Crystal, Case, Functional, Remark, Initial-state O 1s binding-energy shift (relative to its element's mean in the defect-free film) [eV], Initial-state O 1s binding-energy shift (relative to the same atom without the defect) [eV]
"amorphous multicomponent oxide with In, Ga and Zn cations in a mole ratio of 2:3:1", "O atom (bonded to 2 In and 2 Ga; to 1 In, 1 Ga and 1 Zn without the defect; 2.94 Å from the defect) at an O vacancy with one H 3.4 Å away (charge -1; as H on metal; the missing O was bonded to 2 In, 1 Ga and 1 Zn; the metals nearest to the vacant site are In at 1.5 Å, In at 1.8 Å, In at 2.6 Å, In at 2.8 Å and Ga at 3.4 Å)", r2SCAN meta-GGA, "not checked against measurements; a learned potential made the glass; metals trap two of the electrons, and in HSE06 such forms are almost never as stable as charge +1; without the cell's charged background, about 0.2 eV higher per unit of positive charge; with the core hole its sign may differ", -0.28, 0.18
reduced-density amorphous InGaZnO4 (ρ = 4.75 g cm⁻³), "O atom (bonded to 1 In, 1 Ga and 1 Zn; to 2 In, 1 Ga and 1 Zn without the defect; 3.11 Å from the defect) at two interstitial H from a split H2 (charge 0; as one H on metal and a hydroxyl; the metals nearest to either H are In at 1.7 Å, Zn at 2.4 Å, Zn at 2.4 Å, In at 2.8 Å and Zn at 3.4 Å)", r2SCAN meta-GGA, not checked against measurements; a learned potential made the glass; the structure isn't a minimum in HSE06; with the core hole its sign may differ, 0.87, 0.32
amorphous oxide of In and Ga in the atomic ratio 1:5, "O atom (bonded to 1 In and 2 Ga; 3.86 Å from the defect) at an O vacancy holding two H (charge +2; as one H on metal and a hydroxyl; the missing O was bonded to 1 In and 2 Ga; nearest metals Ga at 1.8 Å, Ga at 1.9 Å, In at 2.3 Å, Ga at 3.1 Å and Ga at 3.3 Å)", r2SCAN meta-GGA, "not checked against measurements; a learned potential made the glass; without the cell's charged background, about 0.2 eV higher per unit of positive charge; with the core hole its sign may differ", 0.21, 0.09
amorphous Ga-Zn oxide (Ga:Zn = 2:1), "O atom (neighbours Ga at 1.83 Å (which has 4 O), Ga at 1.85 Å (4 O), Zn at 1.97 Å (4 O); 3.06 Å from the defect) at an O vacancy (charge +2; the missing O was bonded to 3 Ga; nearest metals Ga at 2.7 Å, Ga at 2.7 Å, Ga at 3.3 Å, Zn at 3.3 Å and Ga at 3.3 Å)", r2SCAN meta-GGA, "not checked against measurements; a learned potential made the glass; without the cell's charged background, about 0.2 eV higher per unit of positive charge; with the core hole its sign may differ", 0.44, 0.46
"amorphous multicomponent oxide with In, Ga and Zn cations in a mole ratio of 1:2:1", "O atom (bonded to 1 In, 1 Ga and 1 Zn; 3.25 Å from the defect) at interstitial H (charge -1; as a hydroxyl; nearest metals Ga at 2.3 Å, Ga at 2.4 Å, In at 2.5 Å, Ga at 2.6 Å and In at 2.9 Å)", r2SCAN meta-GGA, "not checked against measurements; a learned potential made the glass; metals trap two of the electrons, and in HSE06 such forms are almost never as stable as charge +1; includes a lasting rearrangement of the glass; without the cell's charged background, about 0.2 eV higher per unit of positive charge; with the core hole its sign may differ", -0.17, -0.30
"amorphous multicomponent oxide with In, Ga and Zn cations in a mole ratio of 1:3:6", "O atom (bonded to 4 Zn; 3.88 Å from the defect) at an O vacancy (charge +2; the missing O was bonded to 1 Ga and 3 Zn; nearest metals Zn at 2.2 Å, Ga at 2.3 Å, Zn at 2.5 Å, Zn at 2.6 Å and Ga at 3.1 Å)", r2SCAN meta-GGA, "not checked against measurements; a learned potential made the glass; includes a lasting rearrangement of the glass; without the cell's charged background, about 0.2 eV higher per unit of positive charge; with the core hole its sign may differ", 0.19, -0.08
amorphous oxide of In and Ga in the atomic ratio 2:1, "O atom (bonded to 4 In; 3.62 Å from the defect) at interstitial H (charge +1; as a hydroxyl; nearest metals Ga at 2.4 Å, In at 2.6 Å, Ga at 2.9 Å, In at 2.9 Å and In at 3.1 Å)", r2SCAN meta-GGA, "not checked against measurements; a learned potential made the glass; without the cell's charged background, about 0.2 eV higher per unit of positive charge; with the core hole its sign may differ", 0.21, 0.02
amorphous In-Ga-Zn oxide (In:Ga:Zn = 10:1:1), "O atom (bonded to 4 In; 3.26 Å from the defect) at interstitial H (charge +1; as a hydroxyl; nearest metals In at 2.5 Å, In at 2.6 Å, In at 2.6 Å, In at 2.8 Å and In at 3.1 Å)", r2SCAN meta-GGA, "not checked against measurements; a learned potential made the glass; includes a lasting rearrangement of the glass; without the cell's charged background, about 0.2 eV higher per unit of positive charge; with the core hole its sign may differ", -0.29, 0.13
amorphous oxide of In and Zn in the atomic ratio 5:1, "O atom (bonded to 2 In and 2 Zn; 2.86 Å from the defect) at an O vacancy (charge +2; the missing O was bonded to 3 In; nearest metals In at 2.2 Å, In at 2.4 Å, In at 2.7 Å, Zn at 2.9 Å and In at 3.4 Å)", r2SCAN meta-GGA, "not checked against measurements; a learned potential made the glass; without the cell's charged background, about 0.2 eV higher per unit of positive charge; with the core hole its sign may differ", 0.48, 0.66
amorphous oxide of In and Zn in the atomic ratio 1:2, "O atom (bonded to 1 In and 3 Zn; 3.81 Å from the defect) at an O vacancy with one H 2.9 Å away (charge -1; as H on metal; the missing O was bonded to 4 Zn; the metals nearest to the vacant site are Zn at 1.5 Å, Zn at 1.6 Å, Zn at 1.8 Å, Zn at 2.3 Å and Zn at 3.2 Å)", r2SCAN meta-GGA, "not checked against measurements; a learned potential made the glass; it may ionize in a larger cell; metals trap two of the electrons, and in HSE06 such forms are almost never as stable as charge +1; without the cell's charged background, about 0.2 eV higher per unit of positive charge; with the core hole its sign may differ", -0.66, -0.20
amorphous In-Zn oxide (In:Zn = 1:1), "O atom (bonded to 4 In; 3.45 Å from the defect) at an O vacancy holding one H (charge -1; as H on metal; the missing O was bonded to 1 In and 3 Zn; nearest metals Zn at 2.2 Å, Zn at 2.2 Å, Zn at 2.2 Å, In at 2.3 Å and Zn at 2.7 Å)", r2SCAN meta-GGA, "not checked against measurements; a learned potential made the glass; it may ionize in a larger cell; metals trap two of the electrons, and in HSE06 such forms are almost never as stable as charge +1; without the cell's charged background, about 0.2 eV higher per unit of positive charge; with the core hole its sign may differ", -0.13, 0.06